First-principles data

Mn3MoO6 (R-3, #148) | r2SCAN+U with independent particles and r2SCAN+U's gap, where absorption reaches 1 per μm (remark: by direct transitions alone, 0.21 eV above the indirect gap) | photon energy at α = 1 × 10⁴ cm⁻¹ 1.05 eV
Mg2OsH6 (Fm-3m) | r2SCAN with independent particles and HSE06's gap, where absorption reaches 1 per μm (remark: 0.61 eV above the gap) | photon energy at α = 1 × 10⁴ cm⁻¹ 5.27 eV
CuPt-ordered InGaP2, gap: HSE06, wavelength: 589, thickness: 500 | r2SCAN with independent particles and HSE06's gap, where absorption reaches 1 per μm | photon energy at α = 1 × 10⁴ cm⁻¹ 1.88 eV
Cd2SiO4 (Pnma, #62), gap: HSE06, wavelength: 420, thickness: 500 | r2SCAN with independent particles and HSE06's gap, where absorption reaches 1 per μm (remark: 0.77 eV above the gap) | photon energy at α = 1 × 10⁴ cm⁻¹ 4.19 eV